DFT results

Within r2SCAN + spin-orbit coupling, hole carriers in CsTh2P3O12 in C2/c, #15 is found to have a Seebeck coefficient S at T = 300 K and doping concentration 1e+18 cm⁻³ of 670 μV/K, a Seebeck coefficient S at T = 300 K and doping concentration 1e+19 cm⁻³ of 472 μV/K, a Seebeck coefficient S at T = 300 K and doping concentration 1e+20 cm⁻³ of 274 μV/K and a Seebeck coefficient S at T = 300 K and doping concentration 1e+21 cm⁻³ of 93 μV/K.
Negative charge carriers (e⁻) in RuNa3H7 in P4_2/mnm, #136 was studied in HSE06 + spin-orbit coupling, where its Seebeck coefficient S at T = 300 K and doping concentration 1e+18 cm⁻³ equals -555 μV/K, its Seebeck coefficient S at T = 300 K and doping concentration 1e+19 cm⁻³ equals -358 μV/K, its Seebeck coefficient S at T = 300 K and doping concentration 1e+20 cm⁻³ equals -168 μV/K and its Seebeck coefficient S at T = 300 K and doping concentration 1e+21 cm⁻³ equals -34 μV/K.
Hole carriers in Nb2Li6O7 in P-1, #2 was studied in HSE06 + spin-orbit coupling, where its Seebeck coefficient S at T = 300 K and doping concentration 1e+18 cm⁻³ equals 664 μV/K, its Seebeck coefficient S at T = 300 K and doping concentration 1e+19 cm⁻³ equals 466 μV/K, its Seebeck coefficient S at T = 300 K and doping concentration 1e+20 cm⁻³ equals 269 μV/K and its Seebeck coefficient S at T = 300 K and doping concentration 1e+21 cm⁻³ equals 90 μV/K.
Negative charge carriers (e⁻) in AgYF4 in P4/mmm, #123 was studied in r2SCAN + spin-orbit coupling, where its Seebeck coefficient S at T = 300 K and doping concentration 1e+18 cm⁻³ equals -423 μV/K, its Seebeck coefficient S at T = 300 K and doping concentration 1e+19 cm⁻³ equals -230 μV/K and its Seebeck coefficient S at T = 300 K and doping concentration 1e+20 cm⁻³ equals -78 μV/K.
Hole carriers in double perovskite BiKCs2F6 was studied in HSE06 + spin-orbit coupling, where its Seebeck coefficient S at T = 300 K and doping concentration 1e+18 cm⁻³ equals 731 μV/K, its Seebeck coefficient S at T = 300 K and doping concentration 1e+19 cm⁻³ equals 532 μV/K, its Seebeck coefficient S at T = 300 K and doping concentration 1e+20 cm⁻³ equals 335 μV/K and its Seebeck coefficient S at T = 300 K and doping concentration 1e+21 cm⁻³ equals 146 μV/K.
Within r2SCAN + spin-orbit coupling, hole carriers in rock-salt silver monofluoride in Fm-3m, #225 (remark: The undoped crystal's own electrons and holes change the coefficient by 10 μV/K or more up to 10²¹ per cm³ at 300 K, up to 10²¹ at 600 K and up to 10²¹ at 900 K, and the second set's often at heavier doping and lower temperature too. Those values hang on the overlap, and on giving electrons and holes the same relaxation time. r2SCAN can close a real gap. HSE06 gives these bands a gap of 1.31 eV) is found to have a Seebeck coefficient S at T = 300 K and doping concentration 1e+18 cm⁻³ of 39 μV/K, a Seebeck coefficient S at T = 300 K and doping concentration 1e+19 cm⁻³ of 46 μV/K, a Seebeck coefficient S at T = 300 K and doping concentration 1e+20 cm⁻³ of 108 μV/K and a Seebeck coefficient S at T = 300 K and doping concentration 1e+21 cm⁻³ of 202 μV/K.
Within r2SCAN + spin-orbit coupling, hole carriers in ZrCaSi2O7 in C2, #5 is found to have a Seebeck coefficient S at T = 300 K and doping concentration 1e+18 cm⁻³ of 711 μV/K, a Seebeck coefficient S at T = 300 K and doping concentration 1e+19 cm⁻³ of 513 μV/K, a Seebeck coefficient S at T = 300 K and doping concentration 1e+20 cm⁻³ of 318 μV/K and a Seebeck coefficient S at T = 300 K and doping concentration 1e+21 cm⁻³ of 142 μV/K.
Within HSE06 + spin-orbit coupling, negative charge carriers (e⁻) in Au2TeS in Cm, #8 is found to have a Seebeck coefficient S at T = 300 K and doping concentration 1e+18 cm⁻³ of -21 μV/K, a Seebeck coefficient S at T = 300 K and doping concentration 1e+19 cm⁻³ of -35 μV/K, a Seebeck coefficient S at T = 300 K and doping concentration 1e+20 cm⁻³ of -65 μV/K and a Seebeck coefficient S at T = 300 K and doping concentration 1e+21 cm⁻³ of -18 μV/K.
Negative charge carriers (e⁻) in VAgCaO4 in Pnma, #62 was studied in r2SCAN + spin-orbit coupling, where its Seebeck coefficient S at T = 300 K and doping concentration 1e+18 cm⁻³ equals -607 μV/K, its Seebeck coefficient S at T = 300 K and doping concentration 1e+19 cm⁻³ equals -409 μV/K, its Seebeck coefficient S at T = 300 K and doping concentration 1e+20 cm⁻³ equals -218 μV/K and its Seebeck coefficient S at T = 300 K and doping concentration 1e+21 cm⁻³ equals -70 μV/K.
Within HSE06 + spin-orbit coupling, holes in KSb4F13 in I4/m (remark: The holes are so heavy that they may hop rather than move in bands, which the calculation assumes) is found to have a Seebeck coefficient S at T = 300 K and doping concentration 1e+18 cm⁻³ of 713 μV/K, a Seebeck coefficient S at T = 300 K and doping concentration 1e+19 cm⁻³ of 515 μV/K, a Seebeck coefficient S at T = 300 K and doping concentration 1e+20 cm⁻³ of 317 μV/K and a Seebeck coefficient S at T = 300 K and doping concentration 1e+21 cm⁻³ of 125 μV/K.
Negative charge carriers (e⁻) in CsNa2Be6B5O15 in C2, #5 was studied in r2SCAN + spin-orbit coupling, where its Seebeck coefficient S at T = 300 K and doping concentration 1e+18 cm⁻³ equals -423 μV/K, its Seebeck coefficient S at T = 300 K and doping concentration 1e+19 cm⁻³ equals -230 μV/K and its Seebeck coefficient S at T = 300 K and doping concentration 1e+20 cm⁻³ equals -78 μV/K.
Within HSE06 + spin-orbit coupling, hole carriers in spinel-type Al2HgSe4 is found to have a Seebeck coefficient S at T = 300 K and doping concentration 1e+18 cm⁻³ of 583 μV/K, a Seebeck coefficient S at T = 300 K and doping concentration 1e+19 cm⁻³ of 387 μV/K, a Seebeck coefficient S at T = 300 K and doping concentration 1e+20 cm⁻³ of 210 μV/K and a Seebeck coefficient S at T = 300 K and doping concentration 1e+21 cm⁻³ of 75 μV/K.
Within r2SCAN + spin-orbit coupling, holes in SrBr2 in Pnma is found to have a Seebeck coefficient S at T = 300 K and doping concentration 1e+18 cm⁻³ of 631 μV/K, a Seebeck coefficient S at T = 300 K and doping concentration 1e+19 cm⁻³ of 435 μV/K, a Seebeck coefficient S at T = 300 K and doping concentration 1e+20 cm⁻³ of 252 μV/K and a Seebeck coefficient S at T = 300 K and doping concentration 1e+21 cm⁻³ of 109 μV/K.
Hole carriers in RuBiTe in P2_1/c, #14 was studied in HSE06 + spin-orbit coupling, where its Seebeck coefficient S at T = 300 K and doping concentration 1e+18 cm⁻³ equals 492 μV/K, its Seebeck coefficient S at T = 300 K and doping concentration 1e+19 cm⁻³ equals 299 μV/K, its Seebeck coefficient S at T = 300 K and doping concentration 1e+20 cm⁻³ equals 138 μV/K and its Seebeck coefficient S at T = 300 K and doping concentration 1e+21 cm⁻³ equals 52 μV/K.
Negative charge carriers (e⁻) in AlLu3O6 in R-3, #148 was studied in r2SCAN + spin-orbit coupling, where its Seebeck coefficient S at T = 300 K and doping concentration 1e+18 cm⁻³ equals -380 μV/K, its Seebeck coefficient S at T = 300 K and doping concentration 1e+19 cm⁻³ equals -192 μV/K and its Seebeck coefficient S at T = 300 K and doping concentration 1e+20 cm⁻³ equals -54 μV/K.
Within HSE06 + spin-orbit coupling, hole carriers in Bi6TeO12 in R-3, #148 is found to have a Seebeck coefficient S at T = 300 K and doping concentration 1e+18 cm⁻³ of 641 μV/K, a Seebeck coefficient S at T = 300 K and doping concentration 1e+19 cm⁻³ of 443 μV/K, a Seebeck coefficient S at T = 300 K and doping concentration 1e+20 cm⁻³ of 250 μV/K and a Seebeck coefficient S at T = 300 K and doping concentration 1e+21 cm⁻³ of 93 μV/K.
Within HSE06 + spin-orbit coupling, electrons in Cu2MoO4 in Fddd is found to have a Seebeck coefficient S at T = 300 K and doping concentration 1e+18 cm⁻³ of -696 μV/K, a Seebeck coefficient S at T = 300 K and doping concentration 1e+19 cm⁻³ of -498 μV/K, a Seebeck coefficient S at T = 300 K and doping concentration 1e+20 cm⁻³ of -301 μV/K and a Seebeck coefficient S at T = 300 K and doping concentration 1e+21 cm⁻³ of -121 μV/K.
Negative charge carriers (e⁻) in Mg5BaSb4 in P-3m1, #164 was studied in HSE06 + spin-orbit coupling, where its Seebeck coefficient S at T = 300 K and doping concentration 1e+18 cm⁻³ equals -477 μV/K, its Seebeck coefficient S at T = 300 K and doping concentration 1e+19 cm⁻³ equals -282 μV/K, its Seebeck coefficient S at T = 300 K and doping concentration 1e+20 cm⁻³ equals -113 μV/K and its Seebeck coefficient S at T = 300 K and doping concentration 1e+21 cm⁻³ equals -25 μV/K.
Hole carriers in SbS2 in C2/m, #12 was studied in HSE06 + spin-orbit coupling, where its Seebeck coefficient S at T = 300 K and doping concentration 1e+18 cm⁻³ equals 562 μV/K, its Seebeck coefficient S at T = 300 K and doping concentration 1e+19 cm⁻³ equals 369 μV/K, its Seebeck coefficient S at T = 300 K and doping concentration 1e+20 cm⁻³ equals 211 μV/K and its Seebeck coefficient S at T = 300 K and doping concentration 1e+21 cm⁻³ equals 94 μV/K.
Within r2SCAN + spin-orbit coupling, electrons in SrCuSbOSe2 in P21/m (remark: The undoped crystal's own electrons and holes change the coefficient by 10 μV/K or more up to 10¹⁸ per cm³ at 900 K, and the second set's often at heavier doping and lower temperature too. Those values hang on the gap, and on giving electrons and holes the same relaxation time. r2SCAN usually makes a gap too narrow. HSE06 gives these bands a gap of 1.78 eV) is found to have a Seebeck coefficient S at T = 300 K and doping concentration 1e+18 cm⁻³ of -513 μV/K, a Seebeck coefficient S at T = 300 K and doping concentration 1e+19 cm⁻³ of -316 μV/K, a Seebeck coefficient S at T = 300 K and doping concentration 1e+20 cm⁻³ of -130 μV/K and a Seebeck coefficient S at T = 300 K and doping concentration 1e+21 cm⁻³ of -20 μV/K.
Negative charge carriers (e⁻) in Sb2SeS2 in R-3m, #166 was studied in HSE06 + spin-orbit coupling, where its Seebeck coefficient S at T = 300 K and doping concentration 1e+18 cm⁻³ equals -362 μV/K, its Seebeck coefficient S at T = 300 K and doping concentration 1e+19 cm⁻³ equals -181 μV/K and its Seebeck coefficient S at T = 300 K and doping concentration 1e+20 cm⁻³ equals -51 μV/K.
Negative charge carriers (e⁻) in Ti2CeO6 in C2/c, #15 was studied in r2SCAN + spin-orbit coupling (remark: The undoped crystal's own electrons and holes change the coefficient by 10 μV/K or more up to 10¹⁹ per cm³ at 900 K, and the second set's often at heavier doping and lower temperature too. Those values hang on the gap, and on giving electrons and holes the same relaxation time. r2SCAN usually makes a gap too narrow. HSE06 gives these bands a gap of 3.08 eV; The electrons are so heavy that they may hop rather than move in bands, which the calculation assumes), where its Seebeck coefficient S at T = 300 K and doping concentration 1e+18 cm⁻³ equals -849 μV/K, its Seebeck coefficient S at T = 300 K and doping concentration 1e+19 cm⁻³ equals -651 μV/K, its Seebeck coefficient S at T = 300 K and doping concentration 1e+20 cm⁻³ equals -452 μV/K and its Seebeck coefficient S at T = 300 K and doping concentration 1e+21 cm⁻³ equals -252 μV/K.
Within r2SCAN + spin-orbit coupling, hole carriers in Ba2S3 in I4_1md, #109 is found to have a Seebeck coefficient S at T = 300 K and doping concentration 1e+18 cm⁻³ of 639 μV/K, a Seebeck coefficient S at T = 300 K and doping concentration 1e+19 cm⁻³ of 441 μV/K, a Seebeck coefficient S at T = 300 K and doping concentration 1e+20 cm⁻³ of 243 μV/K and a Seebeck coefficient S at T = 300 K and doping concentration 1e+21 cm⁻³ of 62 μV/K.
Hole carriers in BiBaBS4 in C2/m, #12 was studied in HSE06 + spin-orbit coupling, where its Seebeck coefficient S at T = 300 K and doping concentration 1e+18 cm⁻³ equals 518 μV/K, its Seebeck coefficient S at T = 300 K and doping concentration 1e+19 cm⁻³ equals 323 μV/K, its Seebeck coefficient S at T = 300 K and doping concentration 1e+20 cm⁻³ equals 146 μV/K and its Seebeck coefficient S at T = 300 K and doping concentration 1e+21 cm⁻³ equals 45 μV/K.
Electrons in PbPo in Fm-3m was studied in HSE06 + spin-orbit coupling, where its Seebeck coefficient S at T = 300 K and doping concentration 1e+18 cm⁻³ equals 62 μV/K, its Seebeck coefficient S at T = 300 K and doping concentration 1e+19 cm⁻³ equals 31 μV/K, its Seebeck coefficient S at T = 300 K and doping concentration 1e+20 cm⁻³ equals -83 μV/K and its Seebeck coefficient S at T = 300 K and doping concentration 1e+21 cm⁻³ equals -29 μV/K.
Within HSE06 + spin-orbit coupling, hole carriers in Ba2SeO5 in I4mm, #107 (remark: The holes are so heavy that they may hop rather than move in bands, which the calculation assumes) is found to have a Seebeck coefficient S at T = 300 K and doping concentration 1e+18 cm⁻³ of 727 μV/K, a Seebeck coefficient S at T = 300 K and doping concentration 1e+19 cm⁻³ of 529 μV/K, a Seebeck coefficient S at T = 300 K and doping concentration 1e+20 cm⁻³ of 334 μV/K and a Seebeck coefficient S at T = 300 K and doping concentration 1e+21 cm⁻³ of 160 μV/K.
Within r2SCAN + spin-orbit coupling, negative charge carriers (e⁻) in InCdSbTe in R3m, #160 (remark: The undoped crystal's own electrons and holes change the coefficient by 10 μV/K or more up to 10¹⁸ per cm³ at 900 K, and the second set's often at heavier doping and lower temperature too. Those values hang on the gap, and on giving electrons and holes the same relaxation time. r2SCAN usually makes a gap too narrow. HSE06 gives these bands a gap of 0.55 eV) is found to have a Seebeck coefficient S at T = 300 K and doping concentration 1e+18 cm⁻³ of -113 μV/K and a Seebeck coefficient S at T = 300 K and doping concentration 1e+19 cm⁻³ of -39 μV/K.
Electrons in PdSe2O5 in C2/c was studied in HSE06 + spin-orbit coupling, where its Seebeck coefficient S at T = 300 K and doping concentration 1e+18 cm⁻³ equals -653 μV/K, its Seebeck coefficient S at T = 300 K and doping concentration 1e+19 cm⁻³ equals -454 μV/K, its Seebeck coefficient S at T = 300 K and doping concentration 1e+20 cm⁻³ equals -256 μV/K and its Seebeck coefficient S at T = 300 K and doping concentration 1e+21 cm⁻³ equals -72 μV/K.
Negative charge carriers (e⁻) in mercury hydroxyfluoride (Hg(OH)F) in P2_12_12_1, #19 was studied in HSE06 + spin-orbit coupling, where its Seebeck coefficient S at T = 300 K and doping concentration 1e+18 cm⁻³ equals -415 μV/K, its Seebeck coefficient S at T = 300 K and doping concentration 1e+19 cm⁻³ equals -224 μV/K and its Seebeck coefficient S at T = 300 K and doping concentration 1e+20 cm⁻³ equals -74 μV/K.
Within r2SCAN + spin-orbit coupling, negative charge carriers (e⁻) in Ti3Ba4O10 in I4/mmm, #139 is found to have a Seebeck coefficient S at T = 300 K and doping concentration 1e+18 cm⁻³ of -536 μV/K, a Seebeck coefficient S at T = 300 K and doping concentration 1e+19 cm⁻³ of -338 μV/K, a Seebeck coefficient S at T = 300 K and doping concentration 1e+20 cm⁻³ of -143 μV/K and a Seebeck coefficient S at T = 300 K and doping concentration 1e+21 cm⁻³ of -27 μV/K.
Within r2SCAN + spin-orbit coupling, hole carriers in dipotassium rhodizonate (KC3O3) (remark: The undoped crystal's own electrons and holes change the coefficient by 10 μV/K or more up to 10¹⁸ per cm³ at 900 K, and the second set's often at heavier doping and lower temperature too. Those values hang on the gap, and on giving electrons and holes the same relaxation time. r2SCAN usually makes a gap too narrow. HSE06 gives these bands a gap of 1.79 eV; The holes are so heavy that they may hop rather than move in bands, which the calculation assumes) is found to have a Seebeck coefficient S at T = 300 K and doping concentration 1e+18 cm⁻³ of 727 μV/K, a Seebeck coefficient S at T = 300 K and doping concentration 1e+19 cm⁻³ of 529 μV/K, a Seebeck coefficient S at T = 300 K and doping concentration 1e+20 cm⁻³ of 331 μV/K and a Seebeck coefficient S at T = 300 K and doping concentration 1e+21 cm⁻³ of 135 μV/K.
Within HSE06 + spin-orbit coupling, electrons in CaC4O4 in I41/amd is found to have a Seebeck coefficient S at T = 300 K and doping concentration 1e+18 cm⁻³ of -662 μV/K, a Seebeck coefficient S at T = 300 K and doping concentration 1e+19 cm⁻³ of -464 μV/K, a Seebeck coefficient S at T = 300 K and doping concentration 1e+20 cm⁻³ of -269 μV/K and a Seebeck coefficient S at T = 300 K and doping concentration 1e+21 cm⁻³ of -104 μV/K.